crystal, space group, system, method, remark, result
AuAs, Imma, -, PBEsol, -, density 11.45 g/cm³; mean distance to the nearest neighbour 2.526 Å; lattice constant a 3.628 Å; lattice constant b 10.30 Å; mean distance from the As site to its 4 nearest neighbours 2.526 Å
Sc2GeTe4, R-3m, -, LDA, -, volume 28.6 Å³ per atom
Cu2BeSiS3Se, Cm, -, PBEsol, -, volume 17.0 Å³ per atom
AlGa3N3As, Cm, -, r²SCAN, -, density 5.369 g/cm³; mean distance to the nearest neighbour 2.011 Å; lattice constant a 12.48 Å; lattice constant b 3.358 Å; lattice constant c 5.830 Å; β of the conventional cell 116.6 °
RbK2ReO4, I-4, "(001) biaxial strain, ε = +1.6%", PBEsol, -, volume 19.3 Å³ per atom
Hf6O, P-31m, same cell size and shape as Ti6O, HSE06, -, theoretical band gap 0.00 eV
Cd4SSe2Te, I-42m, -, rVV10, doubtful: it includes the strain energy of another functional's geometry, formation energy -0.54 eV per atom
Hf3TaCN3, Pmm2, -, PET-OMAD-S (machine-learned potential), -, shear modulus (Hill average) 153.8 GPa; Young's modulus (Hill average) 387.6 GPa; Poisson's ratio (Hill average) 0.260; longitudinal speed of sound in a polycrystal 5.793 km/s; transverse speed of sound in a polycrystal 3.299 km/s; elastic Debye temperature 486.3 K
AgGa3, P4/mmm, -, PBEsol, -, volume 17.1 Å³ per atom
Nb6PtGa, Pm-3, -, PBEsol, -, bulk modulus 198 GPa
Cd2Be2SSe3, P3m1, -, r²SCAN, -, volume 21.9 Å³ per atom
fluorite-type nickel disilicide, -, -, HSE06, without LO-TO splitting, highest zone-center phonon 335 cm⁻¹
CoNiSi2, Pmn2_1, -, r²SCAN, -, volume 11.7 Å³ per atom
ordered ZrS1.5Se0.5, Pm, -, optB88-vdW, doubtful: it includes the strain energy of another functional's geometry, formation energy -1.69 eV per atom
Mg2ScPd2, C2/m, "[001] axis strained by +1.6%, remaining dimensions unchanged", r²SCAN, -, theoretical band gap 0.00 eV
Cd4Zn4S5Se3, R3m, -, PET-OMAD-S (machine-learned potential), -, elastic constant C44 17.96 GPa; Poisson's ratio (Hill average) 0.343; longitudinal speed of sound in a polycrystal 4.265 km/s; transverse speed of sound in a polycrystal 2.084 km/s; elastic Debye temperature 244.7 K
FeZnAl, Fmm2, -, PBEsol, -, volume 12.4 Å³ per atom
Zr4RhCu, Cmmm, -, LDA, -, theoretical band gap 0.00 eV
CrAu4, C2/m, -, PBEsol+SOC, -, magnetic moment 0.00 μB per atom
NbCu2, P6/mmm, -, WC, -, volume 13.3 Å³ per atom
rhombohedral graphite (C), R-3m, +1.12% shear strain between [1-100] and [11-20], LDA, -, lowest optical phonon at the zone centre (negative if imaginary) 881.3 cm⁻¹
Ag2GeS2Te, Imm2, -, PBEsol, -, lowest optical phonon at the zone centre (negative if imaginary) 32.61 cm⁻¹
TaVMoRh, F-43m, -, RPA@r²SCAN, -, formation energy -0.25 eV per atom
Ti3Ir2Ga3, P-62m, -, optB88-vdW, doubtful: it includes the strain energy of another functional's geometry, formation energy -0.63 eV per atom